| Compound | Symmetry | Method | Maximum on-site magnetic moment [μB] | J_s [T] | Modulus of the electron spin polarization P(E_F) [%] |
|---|---|---|---|---|---|
| Ti-V-Sn compound Ti4VSn3 | P-31m | r2SCAN | 1.41 | 0.05 | 21 |